Calculated properties

We ran HSE06 ΔSCF on r2SCAN geometries on an In atom (with a share of the trapped electrons; neighbours O at 2.15, 2.20, 2.20 and 2.24 Å; nearest metal Zn at 2.83 Å; 1.75 Å from the defect) at an O vacancy (charge 0; the missing O was bonded to 1 In and 2 Zn; nearest metals Zn at 1.4 Å, In at 1.7 Å, Zn at 1.8 Å, In at 3.2 Å and Zn at 3.5 Å) in amorphous InGaZnO4 cooled from the melt at 270 K/ps (remark: not checked against measurements; a learned potential made the glass; the structure isn't a minimum in HSE06) and found that its core-level In 3d binding-energy shift (relative to its element's mean in the defect-free film) is 0.10 eV.

We ran r2SCAN ΔSCF on an In atom (with a share of the trapped electrons; neighbours O at 2.04, 2.18 and 2.19 Å; nearest metal Zn at 2.56 Å; 1.87 Å from the defect) at an O vacancy (charge 0; the missing O was bonded to 2 In and 2 Zn; nearest metals Zn at 1.8 Å, In at 1.9 Å, Zn at 2.2 Å, In at 2.5 Å and In at 2.9 Å) in amorphous indium gallium zinc oxide with an atomic ratio of In:Ga:Zn = 2:1:2 (remark: not checked against measurements; a learned potential made the glass; it may ionize in a larger cell) and found that its core-level In 3d binding-energy shift (relative to its element's mean in the defect-free film) is -0.70 eV.

When an In atom (neighbours O at 2.09, 2.14, 2.14, 2.19 and 2.28 Å; nearest metal In at 3.03 Å; 3.03 Å from the defect) at interstitial H (charge +1; as a hydroxyl; nearest metals In at 2.6 Å, In at 2.7 Å, In at 2.7 Å, In at 3.0 Å and Ga at 3.0 Å) in amorphous In-Ga-O with In:Ga = 1:1 is calculated with LAK ΔSCF on r2SCAN geometries (remark: not checked against measurements; a learned potential made the glass; includes a lasting rearrangement of the glass; without the cell's charged background, about 0.2 eV higher per unit of positive charge), the core-level In 3d binding-energy shift (relative to its element's mean in the defect-free film) is 0.74 eV.

We ran LAK ΔSCF on r2SCAN geometries on an In atom (with a share of the trapped electrons; neighbours O at 2.07, 2.15 and 2.27 Å; nearest metal Ga at 2.70 Å; 2.58 Å from the defect) at interstitial H (charge -1; as a hydroxyl; nearest metals In at 2.6 Å, Ga at 2.6 Å, In at 2.6 Å, Ga at 2.9 Å and Ga at 3.3 Å) in amorphous In-Ga-Zn oxide (In:Ga:Zn = 1:2:1) (remark: not checked against measurements; a learned potential made the glass; metals trap two of the electrons, and in HSE06 such forms are almost never as stable as charge +1; includes a lasting rearrangement of the glass; without the cell's charged background, about 0.2 eV higher per unit of positive charge) and found that its core-level In 3d binding-energy shift (relative to its element's mean in the defect-free film) is 0.08 eV.

We ran LAK ΔSCF on r2SCAN geometries on an In atom (with a share of the trapped electrons; neighbours O at 2.15, 2.22 and 2.49 Å; nearest metal Zn at 2.96 Å; 3.93 Å from the defect) at interstitial H (charge -1; as a hydroxyl; nearest metals Zn at 2.4 Å, Zn at 2.4 Å, Zn at 2.6 Å, In at 2.6 Å and In at 2.7 Å) in amorphous indium gallium zinc oxide with an atomic ratio of In:Ga:Zn = 3:1:2 (remark: not checked against measurements; a learned potential made the glass; it may ionize in a larger cell; metals trap two of the electrons, and in HSE06 such forms are almost never as stable as charge +1; without the cell's charged background, about 0.2 eV higher per unit of positive charge) and found that its core-level In 3d binding-energy shift (relative to its element's mean in the defect-free film) is -0.82 eV.

We ran HSE06 ΔSCF on r2SCAN geometries on an In atom (neighbours O at 2.06, 2.09, 2.12, 2.19 and 2.32 Å; nearest metal In at 3.06 Å; 2.27 Å from the defect) at an O vacancy (charge +2; the missing O was bonded to 3 In; nearest metals In at 2.3 Å, In at 2.6 Å, In at 2.6 Å, Zn at 2.9 Å and In at 2.9 Å) in amorphous indium gallium zinc oxide with an atomic ratio of In:Ga:Zn = 5:1:3 (remark: not checked against measurements; a learned potential made the glass; without the cell's charged background, about 0.2 eV higher per unit of positive charge) and found that its core-level In 3d binding-energy shift (relative to its element's mean in the defect-free film) is 0.20 eV.

We ran HSE06 ΔSCF on r2SCAN geometries on an In atom (with a share of the trapped electrons; neighbours O at 2.07, 2.18, 2.26 and 2.29 Å; nearest metal Ga at 2.70 Å; 1.71 Å from the defect) at an O vacancy (charge 0; the missing O was bonded to 2 In and 1 Ga; nearest metals Ga at 1.6 Å, In at 1.7 Å, In at 2.2 Å, Zn at 2.7 Å and Ga at 2.7 Å) in amorphous indium gallium zinc oxide with an atomic ratio of In:Ga:Zn = 1:3:2 (remark: not checked against measurements; a learned potential made the glass) and found that its core-level In 3d binding-energy shift (relative to its element's mean in the defect-free film) is 0.05 eV.

When an In atom (with a share of the trapped electrons; neighbours O at 2.02, 2.14 and 2.19 Å; nearest metal Ga at 2.77 Å; 2.6 Å from the defect) at interstitial H (charge -1; as a hydroxyl; nearest metals In at 2.6 Å, In at 2.6 Å, Zn at 2.7 Å, In at 2.8 Å and In at 2.8 Å) in amorphous In-Ga-Zn oxide (In:Ga:Zn = 4:1:1) is calculated with HSE06 ΔSCF on r2SCAN geometries (remark: not checked against measurements; a learned potential made the glass; metals trap two of the electrons, and in HSE06 such forms are almost never as stable as charge +1; without the cell's charged background, about 0.2 eV higher per unit of positive charge), the core-level In 3d binding-energy shift (relative to its element's mean in the defect-free film) is -0.37 eV.

When an In atom (with a share of the trapped electrons; neighbours O at 2.19, 2.20, 2.23 and 2.25 Å; nearest metal In at 2.89 Å; 4.91 Å from the defect) at interstitial H (charge -1; as a hydroxyl; nearest metals Ga at 2.4 Å, Ga at 2.7 Å, In at 2.7 Å, Ga at 2.8 Å and Ga at 3.1 Å) in amorphous indium gallium zinc oxide with an atomic ratio of In:Ga:Zn = 2:1:1 is calculated with LAK ΔSCF on r2SCAN geometries (remark: not checked against measurements; a learned potential made the glass; the structure isn't a minimum in HSE06; it may ionize in a larger cell; metals trap two of the electrons, and in HSE06 such forms are almost never as stable as charge +1; without the cell's charged background, about 0.2 eV higher per unit of positive charge), the core-level In 3d binding-energy shift (relative to its element's mean in the defect-free film) is -0.51 eV.

We ran LAK ΔSCF on r2SCAN geometries on a metal with a share of the trapped electrons at an O vacancy (charge 0) in amorphous indium gallium zinc oxide with an atomic ratio of In:Ga:Zn = 10:1:1 (remark: not checked against measurements; a learned potential made the glass; most sites may ionize in a larger cell; some sites include a lasting rearrangement of the glass) and found that its core-level In 3d binding-energy shift (relative to its element's mean in the defect-free film, mean over the 9 sites where it's bonded to 5 O) is -0.33 eV.

We ran HSE06 ΔSCF on r2SCAN geometries on an In atom (neighbours O at 2.10, 2.13, 2.14, 2.20 and 2.31 Å; nearest metal Ga at 3.01 Å; 2.21 Å from the defect) at an O vacancy (charge +2; the missing O was bonded to 1 In and 2 Ga; nearest metals In at 2.2 Å, Ga at 3.0 Å, Ga at 3.0 Å, Zn at 3.1 Å and Ga at 3.4 Å) in amorphous indium gallium zinc oxide with an atomic ratio of In:Ga:Zn = 1:1:2 (remark: not checked against measurements; a learned potential made the glass; without the cell's charged background, about 0.2 eV higher per unit of positive charge) and found that its core-level In 3d binding-energy shift (relative to its element's mean in the defect-free film) is 0.47 eV.

We ran HSE06 ΔSCF on r2SCAN geometries on an In atom (neighbours O at 2.12, 2.13, 2.13, 2.14, 2.34 and 2.61 Å; nearest metal Ga at 3.18 Å) in amorphous indium gallium zinc oxide with an atomic ratio of In:Ga:Zn = 2:2:1 (quenched sample no. 1, free of defects) (remark: not checked against measurements; a learned potential made the glass) and found that its core-level In 3d binding-energy shift (relative to its element's mean in the defect-free film) is 0.22 eV.

When an In atom (bonded to 5 O at 2.00 to 2.47 Å; 0.1 Å into the amorphous InGaZnO4 from the interface) in a stack of amorphous InGaZnO4 capped with amorphous SiO2 (model no. 2) is calculated with HSE06 ΔSCF (remark: atoms' shifts narrowly missed their lab check; one small model of the interface), the core-level In 3d binding-energy shift (relative to the mean line inside the amorphous InGaZnO4) is 0.44 eV.

We ran HSE06 ΔSCF on r2SCAN geometries on lithium replacing indium in bixbyite In2O3 (Ia-3) (charge 0, on the In site with 6 O at 2.13 to 2.23 Å, atom: In with 5 O at 2.09 to 2.21 Å, 3.4 Å from the defect) (remark: such values missed their lab check, which had only other elements) and found that its core-level In 3d binding-energy shift (relative to the same site in the perfect crystal) is 0.16 eV and its core-level In 3d binding-energy shift (relative to the mean over In's sites in the perfect crystal) is 0.17 eV.

We ran r2SCAN ΔSCF on an In atom (neighbours O at 2.06, 2.08, 2.12, 2.12 and 2.62 Å; nearest metal Zn at 3.00 Å; 2.59 Å from the defect) at an O vacancy (charge +2; the missing O was bonded to 2 In and 1 Zn; nearest metals In at 2.6 Å, In at 2.6 Å, Zn at 2.9 Å, Ga at 3.1 Å and In at 3.5 Å) in amorphous indium gallium zinc oxide with an atomic ratio of In:Ga:Zn = 3:1:1 (remark: not checked against measurements; a learned potential made the glass; includes a lasting rearrangement of the glass; without the cell's charged background, about 0.2 eV higher per unit of positive charge) and found that its core-level In 3d binding-energy shift (relative to its element's mean in the defect-free film) is 0.08 eV.

When an In atom (neighbours O at 2.04, 2.07, 2.11, 2.19 and 2.34 Å; nearest metal Ga at 3.31 Å; 2.31 Å from the defect) at an O vacancy (charge +2; the missing O was bonded to 3 In; nearest metals In at 2.3 Å, In at 2.4 Å, In at 2.7 Å, Ga at 3.0 Å and Zn at 3.1 Å) in amorphous indium gallium zinc oxide with an atomic ratio of In:Ga:Zn = 4:2:3 is calculated with HSE06 ΔSCF on r2SCAN geometries (remark: not checked against measurements; a learned potential made the glass; includes a lasting rearrangement of the glass; without the cell's charged background, about 0.2 eV higher per unit of positive charge), the core-level In 3d binding-energy shift (relative to its element's mean in the defect-free film) is 0.67 eV.

We ran LAK ΔSCF on r2SCAN geometries on an In atom (neighbours O at 2.05, 2.06, 2.28, 2.34 and 2.55 Å; H at 1.88 Å; nearest metal In at 3.19 Å; 1.8 Å from the defect) at an O vacancy holding two H (charge +2; as one H on metal and a hydroxyl; the missing O was bonded to 3 In; nearest metals In at 1.8 Å, In at 2.2 Å, In at 2.3 Å, In at 3.7 Å and In at 3.7 Å) in amorphous In-Ga-O with In:Ga = 3:1 (remark: not checked against measurements; a learned potential made the glass; without the cell's charged background, about 0.2 eV higher per unit of positive charge) and found that its core-level In 3d binding-energy shift (relative to its element's mean in the defect-free film) is 0.50 eV.

When an In atom (with a share of the trapped electrons; neighbours O at 2.07, 2.18 and 2.22 Å; nearest metal In at 2.84 Å; 1.69 Å from the defect) at an O vacancy (charge 0; the missing O was bonded to 4 In; nearest metals In at 1.7 Å, In at 1.8 Å, In at 2.5 Å, Zn at 2.9 Å and In at 2.9 Å) in amorphous In-Zn oxide (In:Zn = 1:2) is calculated with r2SCAN ΔSCF (remark: not checked against measurements; a learned potential made the glass; includes a lasting rearrangement of the glass), the core-level In 3d binding-energy shift (relative to its element's mean in the defect-free film) is -0.14 eV.